aqueous oxidation of the Si-Si bond of SiH2(NH2)-SiH3 (a cluster model of silicon-rich nitride) by H2O2, with 3 extra water molecules treated explicitly, 1 mol L⁻¹ etchant, oxidation via a multistep mechanism
functional: LC-ωPBE-D3(BJ)/SMD//B3LYP-D4
remark: this method missed its lab check; no saddle was found, so a constrained structure stands in for it
Gibbs energy of the first transition state relative to the separated reactants (Si-O forms, 25 °C): 59.1 kJ/mol

Nb(110) with 0.8 F/nm² on the terrace, etch step *NbF4 + *F → NbF5(g) (the Nb is an adatom, and takes F from the terrace), cell area 1.23 nm²
functional: transition-state theory on r2SCAN+rVV10
remark: not checked against measurements; a higher saddle may lie on the way; the products lie above the transition state
log10 of the rate constant of crossing the barrier in s⁻¹ (25 °C): 0.5
log10 of the rate constant of crossing the barrier in s⁻¹ (250 °C): 5.7
log10 of the rate constant of crossing the barrier in s⁻¹ (600 °C): 8.5

zinc-blende aluminum phosphide (space group F4̄3m, #216), Sr-for-Al substitution (Sr_Al), Δμi = 0 for all elements, relative to the elemental phases
functional: DFT-HSE06
remark: not converged with the cell's size; not checked against measurements
formation energy with Fermi level at valence band top (charge +1): 1.85 eV

wurtzite aluminum nitride (space group P6₃mc, #186), Ag-for-Al substitution (Ag_Al), charge 0, spin 1, about C1 symmetry, nucleus: N with 3 Al at 1.83 to 1.87 Å and 1 Ag at 2.12 Å, 3.49 Å from the atom with the most spin
functional: DFT-HSE06
net p spin on the atom (in its PAW sphere): 0.182 electrons

cubic indium phosphide (space group F4̄3m, #216), interstitial Cu at the core of the pure-edge Lomer dislocation with In core atoms, Burgers vector 1/2⟨110⟩, line along ⟨110⟩, glide plane (001), core structure: 5/7 ring, one defect per 16.7 Å of line
functional: DFT-r2SCAN
remark: this method missed its lab check in Si; includes the potential of a charged line, which depends on the cell; the crystal between the cell's cores is strongly sheared
binding energy to the dislocation (positive if they attract, Fermi level 0.37 eV above the valence band): 0.62 eV
binding energy to the dislocation (positive if they attract, Fermi level 0.61 eV above the valence band): 0.62 eV

P substituting for Co at the coincidence interface of Si-terminated CoSi2(111) with bcc Ta(110), solute on the most open Co site, interfacial coverage 1 atom / 1.22 nm², surface cells matched 5:8, rotation 24.7°, Ta strained 0.5% and -1.5%
functional: DFT-r2SCAN
remark: not checked against measurements; an idealized interface, with no sites tried inside the Ta
segregation energy from a substitutional site in bulk CoSi2 (negative if bound): 0.24 eV

bare Pt(111), ordered monolayer of the thiol C7H8S (R-SH → RS* + ½ H2, R = benzyl)
functional: rev-vdW-DF2
remark: not checked against measurements; a small difference, which magnifies errors
reaction energy per added molecule (on going from 3.75 to 4.28 per nm², negative if favourable): -1.5 eV
reaction energy per added molecule (on going from 4.28 to 5.00 per nm², negative if favourable): -1.4 eV

cubic barium zirconate(110) slab (space group Pm3̄m, #221), cubic perovskite structure, 17.8 Å slab, relaxed in the 1×1 cell, a cut that shares one atomic plane's atoms between the two sides, with O outermost on both sides, for the O atom 0.95 Å below the outermost atom
functional: DFT-r2SCAN
outward displacement from the bulk site: 0.08 Å
lateral displacement from the bulk site: 0.19 Å
Bader charge: -1.41 e
shortest O-Zr distance: 2.141 Å

hexagonal vanadium aluminum carbide (space group P6₃/mmc, #194), vacancy-assisted Ir migration, substituting for Al, as a complex with a vacant Al site
functional: PBEsol on r2SCAN geometries
remark: not checked against measurements; activation energies built on it missed their lab check
migration barrier (within the (001) plane): 1.19 eV
top of the highest hop in which the guest moves (above the lowest guest-vacancy pair): 1.19 eV

zinc-blende boron nitride, vanadium-for-B substitution, spin-polarized, total moment 2 μB at charge state 0 and 3 μB at charge state -1
functional: HISS
mass-weighted displacement ΔQ between the charge states (0/-1): 0.80 amu^½ Å
largest displacement of an atom between the charge states (0/-1): 0.11 Å

gaseous SnH3(OMe), name: trihydrido(methoxo)tin
functional: binary-encounter-Bethe (BEB) theory on G0W0 levels//ωB97X-D3(BJ)
remark: not checked against measurements
electron-impact ionization rate coefficient (Maxwellian electrons, kT = 2 eV): 2.1e-16 m³/s
electron-impact ionization rate coefficient (Maxwellian electrons, kT = 3 eV): 1.9e-15 m³/s
electron-impact ionization rate coefficient (Maxwellian electrons, kT = 5 eV): 1.3e-14 m³/s
electron-impact ionization rate coefficient (Maxwellian electrons, kT = 10 eV): 7.1e-14 m³/s

aqueous reaction in which ethaneperoxoic acid oxidizes SiH₂(OH)-H at its Si–H bond, with 3 extra water molecules treated explicitly, 1 mol L⁻¹ etchant, oxidation via a multistep mechanism
functional: ωB97M-V/C-PCM//B3LYP-D4
remark: this method missed its lab check; in ωB97M-V/SMD it lies below a neighboring minimum, so is no barrier from that side
Gibbs energy of the second transition state relative to the separated reactants (2 H transfers, 25 °C): 72.2 kJ/mol

pristine Rh(111), band of the symmetric Ru-C stretch of CH bonded to two C and Ru (one mode per cell) at the reacting site after the step RuCp2 → Ru(C5H5)* + C5H5*, simulation cell of 1.0 nm²
functional: DFT-PBEsol
remark: not checked against measurements; the product may have lower forms
infrared intensity (per cell, field normal to the surface): 1.8 km/mol

amorphous In-Zn-O with In:Zn = 1:5, O atom (bonded to 1 In and 3 Zn; 3.70 Å from the defect) at interstitial H (charge -1; as a hydroxyl; nearest metals Zn at 2.0 Å, Zn at 2.3 Å, Zn at 2.5 Å, Zn at 2.5 Å and Zn at 2.8 Å)
functional: LAK on r2SCAN geometries
remark: such values missed their lab check; a learned potential made the glass; it may ionize in a larger cell; metals trap two of the electrons, and in HSE06 such forms are almost never as stable as charge +1
quadrupole coupling C_Q of ¹⁷O: 1.56 MHz

wurtzite gallium nitride (space group P6₃mc, #186), Sc-for-Ga substitution paired with an interstitial F atom (Sc_Ga–Fᵢ), charge 0, spin 1/2, about Cs symmetry, nucleus: Sc with 1 F at 1.94 Å and 4 N at 2.04 to 2.46 Å, part of the defect, 3.12 Å from the atom with the most spin
functional: PBEsol on HSE06 geometries
remark: transition-metal guests' couplings missed their lab check; this charge is never the stable one
isotropic ⁴⁵Sc hyperfine coupling a: -5.92 MHz
axial ⁴⁵Sc hyperfine coupling b (A∥ = a + 2b): 0.69 MHz

gaseous ZrCl3(hmds), name: (bis(trimethylsilyl)amido)trichlorozirconium
functional: G0W0@ωB97X-D3(BJ)//ωB97X-D3(BJ)
remark: not checked against measurements
binding energy of occupied level 25 (counted from the highest, with levels of like energy grouped): 38.0 eV

gas-phase dissociative electron attachment e⁻ + SbMe2Ph → SbMe2⁻ + Ph
functional: CCSD(T)//ωB97X-D3(BJ)
remark: not checked against measurements
thermochemical threshold energy at 0 K: 2.10 eV

β-Si3N4(0001) with 6.0 NH2 and 6.0 NH per nm², reaction N-ZrCl3* + NH3 + NH3 → N-ZrCl2(NH2)* + NH3·HCl (co-reactant's ligand exchange; following N-H* + ZrCl4 → N-ZrCl3* + HCl; the grafted Zr is bonded to one N and three NH2 of the surface), 1.50 nm² cell
functional: HSE06-D3(BJ)//r2SCAN+rVV10
remark: r2SCAN+rVV10 missed its lab check on barriers
activation barrier (from the adsorbed state): 0.64 eV
transition-state energy (relative to the separated reactants): -0.29 eV
reverse barrier (from an intermediate): 0.44 eV

gas-phase ligand transfer SiH₂(OCH₃)₂ + SiH₄ → SiH₃OCH₃ + SiH₃OCH₃
functional: transition-state theory with Eckart tunneling on r2SCAN-D4//ωB97X-D3(BJ)
remark: not checked against measurements; part of the path wasn't followed, so the barrier may be higher
log10 of the rate constant in cm³ molecule⁻¹ s⁻¹ (100 °C, high-pressure limit): -27.6
log10 of the rate constant in cm³ molecule⁻¹ s⁻¹ (200 °C, high-pressure limit): -24.6
log10 of the rate constant in cm³ molecule⁻¹ s⁻¹ (300 °C, high-pressure limit): -22.7
log10 of the rate constant in cm³ molecule⁻¹ s⁻¹ (400 °C, high-pressure limit): -21.2

C substituting for O, with H added, near the a-SiO₂/a-InGaZnO₄ interface, 2.5 Å into the a-InGaZnO₄ from interface 2
functional: HISS
remark: one site in one model; includes a wider rearrangement of the stack; an unsure charge correction; the passivant doesn't stay bonded at the defect; its depth differs with its charge; not checked against measurements
binding energy (positive if bound) relative to a free H atom (charge +5 before and after): 4.57 eV

amorphous oxide with a metal composition of In:Ga:Zn = 2:1:2, Ga atom (bonded to 4 O at 1.85 to 1.92 Å), defect-free, melt-quenched sample 7
functional: DFT-r2SCAN
remark: such values missed their lab check; a learned potential made the glass
quadrupole coupling C_Q of ⁷¹Ga: 9.0 MHz
field-gradient asymmetry η: 0.56

amorphous oxide with a metal composition of In:Ga:Zn = 1:4:1, Ga atom (bonded to 4 O; 2.81 Å from the defect) at interstitial H (charge -1; as a hydroxyl; nearest metals Zn at 2.3 Å, Ga at 2.3 Å, In at 2.5 Å, Ga at 2.8 Å and Ga at 3.0 Å)
functional: DFT-r2SCAN
remark: such values missed their lab check; a learned potential made the glass; metals trap two of the electrons, and in HSE06 such forms are almost never as stable as charge +1
quadrupole coupling C_Q of ⁷¹Ga: -12.5 MHz
field-gradient asymmetry η: 0.88

Al(acac)(CH₃) adsorbed on Al/Ru-terminated RuAl(110), acac: acetylacetonate
functional: rev-vdW-DF2
remark: this method missed its lab check
formation energy (against Al(s), CH4(g), H2O(g) and H2(g)): 1.87 eV

monoclinic ZrO₂, space group P21/c, doped with calcium (6.25% of cation sites) and containing 3.12% compensating oxygen vacancies, Zr₃₀Ca₂O₆₂ SQS supercell, one configuration, matched to the polar phase's (001) plane at 0% biaxial strain, own lowest-energy orientation
functional: DFT-PBEsol
remark: not checked against measurements; the polar phase is strongly distorted
energy relative to the polar Pca21 film: -28.9 meV per formula unit

substrate-free HfO₂ film with a thickness of 6 cation layers, cut parallel to the (001) plane of the polar Pca21 crystal, P along c, 1×2 supercell, 2 × (OH⁻ on the P+ face, H⁺ on the P− face), 1 La_Hf and 1 F_O per 52 Å² cell, dopants in the surface cation layer of the P− face
functional: r2SCAN+rVV10
remark: not checked against measurements
mean change on doping in the bond vectors of cation layer 1 (counted from the polarization's positive face): 0.00 Å
mean change on doping in the bond vectors of cation layer 2 (counted from the polarization's positive face): 0.01 Å
mean change on doping in the bond vectors of cation layer 3 (counted from the polarization's positive face): 0.02 Å
mean change on doping in the bond vectors of cation layer 4 (counted from the polarization's positive face): 0.05 Å
mean change on doping in the bond vectors of cation layer 5 (counted from the polarization's positive face): 0.17 Å
mean change on doping in the bond vectors of cation layer 6 (counted from the polarization's positive face): 0.39 Å

surface reaction SiCl₄(ads) → SiCl₃(ads) + Cl(ads) on Co/Si-terminated CoSi(100) initially covered with CH₂CHCH₂ at 3.4 per nm², A = 1.17 nm²
functional: r2SCAN+rVV10//rev-vdW-DF2
remark: the same calculation in rev-vdW-DF2 missed its lab check on clean surfaces' barriers; the energy of spin polarization is rev-vdW-DF2's; the layer rearranges into a higher form than its reference, and a lower one may exist; the slab's lower magnetic state isn't used; it binds differently on the clean surface
energy of the transition state less that on the clean surface, both relative to the gas: 0.86 eV

monoclinic HfO2(001) on amorphous SiO2, Hf atom (bonded to 6 O at 1.95 to 2.33 Å; 2.2 Å from the defect's centre; 1.1 Å into the monoclinic HfO2 from the interface) at an O vacancy (charge +1; spin moment 1 μB; 0.8 Å into the monoclinic HfO2 from the interface) in a stack
functional: PBEsol ΔSCF on HSE06 geometries
remark: atoms' shifts narrowly missed their lab check; one small model of the interface; the frozen core made Hf's shifts 21% too large in test molecules
initial-state part of the Hf 4f shift (relative to the mean line inside the monoclinic HfO2 without the defect): 0.26 eV

Al(CH₂CHCH₂)(CH₃)₂ on Al-terminated NiAl(100)
functional: detailed balance with unit sticking on RPBE//rev-vdW-DF2
remark: the same calculation in rev-vdW-DF2 missed its lab check on binding energies
log10 of the desorption rate constant in s⁻¹ (200 °C): 4.8
log10 of the desorption rate constant in s⁻¹ (300 °C): 7.3
log10 of the desorption rate constant in s⁻¹ (400 °C): 9.1

cuprite (cuprous oxide), Mg-for-Cu substitution paired with a Mg-for-Cu substitution (Mg_Cu–Mg_Cu), net charge +2 e
functional: DFT-r2SCAN
Bader charge of O (mean over 2 atoms 1.6 Å from the defect's centre): -1.31 e
Bader charge of O (mean over 2 atoms 2.5 Å from the defect's centre): -1.22 e
Bader charge of Cu (one atom 2.8 Å from the defect's centre): 0.50 e
Bader charge of Cu (one atom 3.0 Å from the defect's centre): 0.52 e
Bader charge of Cu (one atom 3.4 Å from the defect's centre, the lower in value of 2 sorts there): 0.39 e
Bader charge of Cu (one atom 3.4 Å from the defect's centre, the higher in value of 2 sorts there): 0.51 e

amorphous oxide with a metal composition of In:Ga:Zn = 2:3:1, O atom (bonded to 2 In and 2 Ga; 2.46 Å from the defect) at interstitial H (charge -1; as H on metal; nearest metals Ga at 1.9 Å, Ga at 2.0 Å, In at 2.0 Å, Zn at 2.6 Å and In at 3.3 Å)
functional: LAK on r2SCAN geometries
remark: such values missed their lab check; a learned potential made the glass; usually not the lowest form at this charge
quadrupole coupling C_Q of ¹⁷O: -3.25 MHz

tetragonal ZrO₂ (P42/nmc) whose cation sites are 6.25% Al and 3.12% Si and whose O sites are 1.56% vacant for charge compensation, fully relaxed Zr₂₉Al₂SiO₆₃ supercell, one special quasi-random structure
functional: HSE06 on r2SCAN+rVV10 geometries
remark: the same calculation in r2SCAN+rVV10 missed its lab check; the polar phase is strongly distorted
energy relative to the polar Pca21 phase: -32.7 meV per formula unit

the reaction NH3* → NH2* + H* on Ru(0001) precovered with 1.3 hfac per nm², 1.59 nm² cell, hfac: hexafluoroacetylacetonate
functional: harmonic transition-state theory on optB88-vdW//rev-vdW-DF2
remark: the same calculation in rev-vdW-DF2 missed its lab check on clean surfaces' barriers; any barrier to entering the layer is left out
log10 of the reaction probability per collision from the gas (300 °C, if the layer doesn't block it): -1.1